Compound	System	Method	Result
gas-phase ligand-exchange reaction RhCl3 + In(CH3)3 → Rh(CH3)Cl2 + In(CH3)2Cl	-	ωB97X-D3(BJ)	Rh-C distance (new bond in the first product) 2.01 Å; Rh-C Mayer bond order (new bond in the first product) 1.04; Hirshfeld charge on the Rh in the first product 0.47 e; In-Cl distance (new bond in the second product) 2.36 Å; In-Cl Mayer bond order (new bond in the second product) 0.92; Hirshfeld charge on the In in the second product 0.62 e
transition state of the gas-phase protolysis Rh(MeCp)(chd) + HI → Rh(chd)I + MeCpH	singlet path; MeCpH: 1-methylcyclopentadiene, chd: 1,3-cyclohexadiene	ωB97X-D3(BJ)	Rh-C distance (breaking bond) 2.22 Å; Rh-C Mayer bond order (breaking bond) 1.75; H-I distance (breaking bond) 2.09 Å; H-I Mayer bond order (breaking bond) 0.46; Rh-I distance (forming bond) 3.85 Å; Rh-I Mayer bond order (forming bond) 0.06
gas-phase ligand-exchange reaction RhH(CO)4 + In(CH3)3 → Rh(CH3)(CO)4 + InH(CH3)2	-	ωB97X-D3(BJ)	Rh-C distance (new bond in the first product) 2.13 Å; Rh-C Mayer bond order (new bond in the first product) 0.88; Hirshfeld charge on the Rh in the first product 0.21 e; In-H distance (new bond in the second product) 1.74 Å; In-H Mayer bond order (new bond in the second product) 0.93; Hirshfeld charge on the In in the second product 0.55 e
transition state of the gas-phase protolysis Rh(EtCp)(cod) + N2H4 → Rh(NH2NH)(cod) + EtCpH	singlet path; EtCpH: 1-ethylcyclopentadiene, cod: 1,5-cyclooctadiene	ωB97X-D3(BJ)	Rh-C distance (breaking bond) 2.39 Å; Rh-C Mayer bond order (breaking bond) 0.68; H-N distance (breaking bond) 1.55 Å; H-N Mayer bond order (breaking bond) 0.21; Rh-N distance (forming bond) 2.02 Å; Rh-N Mayer bond order (forming bond) 0.72